First-principles data

| Compound | Space group | Case | Functional | Result |
|---|---|---|---|---|
| barium titanate (BaTiO3) | Pm | Si-for-O substitution (next to 1 Ti), on 1 of 18 sublattice sites | DFT (PBEsol) | cell length a 4.416 Å; b-axis lattice constant 3.876 Å; c lattice constant 4.067 Å; average distance from the impurity site to its closest neighbour 2.372 Å; atomic volume change ΔΩ/Ω_0 9.986 % |
| Ca2Mg9Sr | R-3m | - | r2SCAN meta-GGA | cell length a 6.252 Å; c lattice constant 29.83 Å |
| Ge4Pd5Pt4 | I4/m | - | r2SCAN meta-GGA | cell length a 10.04 Å; c lattice constant 3.947 Å; D_calc 13.39 g/cm3; mean nearest-neighbour (NN) spacing 2.514 Å; minimum atomic pair distance r_min 2.488 Å |
| magnesium tin nitride (MgSnN2) | I-42d | - | HSE06 hybrid DFT | cell length a 4.819 Å; c lattice constant 9.543 Å; D_calc 5.127 g/cm3; mean nearest-neighbour (NN) spacing 2.072 Å; minimum atomic pair distance r_min 2.064 Å |
| BaPdAg | P-6m2 | - | r2SCAN meta-GGA | cell length a 4.680 Å; c lattice constant 4.385 Å |
| N2ScY | Cmmm | C-for-N substitution (site 4 of 4), on 1 of 24 sublattice sites | r2SCAN meta-GGA | cell length a 4.727 Å; b-axis lattice constant 14.10 Å; c lattice constant 4.732 Å; mean dopant–neighbour distance over the 6 closest atoms 2.379 Å; atomic volume change ΔΩ/Ω_0 0.470 % |
| AuSnZr6 | Pm-3 | - | r2SCAN meta-GGA | cell length a 5.562 Å |
| Cu2InPd | P4/mmm | Co-for-Cu substitution, on 1 of 16 sublattice sites | r2SCAN meta-GGA | cell length a 3.885 Å; c lattice constant 3.860 Å; mean dopant–neighbour distance over the 12 closest atoms 2.739 Å; atomic volume change ΔΩ/Ω_0 0.002 % |
| hexagonal gadolinium oxide | - | As-for-O substitution (4-fold site), on 1 of 18 sublattice sites | DFT (PBEsol) | cell length a 3.781 Å; c lattice constant 5.945 Å; mean dopant–neighbour distance over the 4 closest atoms 2.713 Å; atomic volume change ΔΩ/Ω_0 6.306 % |
| BaMgAu | P4/nmm | - | r2SCAN meta-GGA | cell length a 4.463 Å; c lattice constant 9.254 Å; D_calc 6.462 g/cm3; mean nearest-neighbour (NN) spacing 3.009 Å; minimum atomic pair distance r_min 2.798 Å |
| Bi5S4SbTe5 | Cm | Ge-for-Bi substitution (site 2 of 5), with 10% germanium | r²SCAN+D3(BJ) | cell length a 19.99 Å; b-axis lattice constant 4.206 Å; c lattice constant 13.95 Å; mean dopant–neighbour distance over the 6 closest atoms 2.920 Å; atomic volume change ΔΩ/Ω_0 -2.011 % |
| spinel copper thiochromite | - | Al-for-Cu substitution, on 1 of 4 sublattice sites | DFT (PBEsol) | cell length a 9.755 Å; mean dopant–neighbour distance over the 4 closest atoms 2.262 Å; atomic volume change ΔΩ/Ω_0 2.154 % |
| ScRuAl5 | P4/mmm | - | r2SCAN meta-GGA | cell length a 4.203 Å; c lattice constant 6.712 Å |
| KAgCdSe2 | P-1 | Cu substituting for Ag (site 2 of 2), 1 in 6 | DFT (PBEsol) | cell length a 5.577 Å; b-axis lattice constant 7.088 Å; c lattice constant 7.286 Å; mean dopant–neighbour distance over the 2 closest atoms 2.232 Å; atomic volume change ΔΩ/Ω_0 -0.796 % |
| TaB2 | P-3m1 | Al substituting for Ta, 1 in 18 | r2SCAN meta-GGA | cell length a 3.079 Å; c lattice constant 3.319 Å; mean dopant–neighbour distance over the 12 closest atoms 2.399 Å; atomic volume change ΔΩ/Ω_0 -0.376 % |
| Bi2O9Si3 | P63/m | Sr-for-Bi substitution, on 1 of 4 sublattice sites | HSE06 hybrid DFT | cell length a 6.782 Å; c lattice constant 9.857 Å; mean dopant–neighbour distance over the 3 closest atoms 2.493 Å; atomic volume change ΔΩ/Ω_0 -0.127 % |
| KNaS | Pnma | Se-for-S substitution, on 1 of 8 sublattice sites | r2SCAN meta-GGA | cell length a 7.821 Å; b-axis lattice constant 4.655 Å; c lattice constant 8.340 Å; mean dopant–neighbour distance over the 9 closest atoms 3.151 Å; atomic volume change ΔΩ/Ω_0 1.491 % |
| Pb7SnS6Se2 | P-1 | Ge substituting for Pb (next to 5 S and 1 Se), 1 in 14 | r2SCAN meta-GGA | cell length a 4.300 Å; b-axis lattice constant 7.296 Å; c lattice constant 14.80 Å; mean dopant–neighbour distance over the 6 closest atoms 2.947 Å; atomic volume change ΔΩ/Ω_0 0.913 % |
| InSn2Te4 | I-42d | - | DFT (PBEsol) | cell length a 10.46 Å; c lattice constant 8.493 Å; D_calc 6.160 g/cm3; mean nearest-neighbour (NN) spacing 2.907 Å; minimum atomic pair distance r_min 2.868 Å |
| Sc4ZnC2Bi | P-6m2 | - | r2SCAN meta-GGA | cell length a 3.375 Å; c lattice constant 14.65 Å; D_calc 5.493 g/cm3; mean nearest-neighbour (NN) spacing 2.494 Å; minimum atomic pair distance r_min 2.249 Å |
| CuGaBr4 | I-4 | - | HSE06 hybrid DFT | cell length a 6.085 Å; c lattice constant 10.55 Å |
| Au5In6Sb4 | P1 | - | r2SCAN meta-GGA | cell length a 4.609 Å; b-axis lattice constant 8.034 Å; c lattice constant 10.88 Å |
| CuInPdRh | F-43m | Ru-for-Rh substitution, on 1 of 8 sublattice sites | r2SCAN meta-GGA | cell length a 6.200 Å; mean dopant–neighbour distance over the 8 closest atoms 2.682 Å; atomic volume change ΔΩ/Ω_0 0.072 % |
| Al3Ca2Pt4Sc | P-4m2 | - | r2SCAN meta-GGA | cell length a 4.255 Å; c lattice constant 10.76 Å |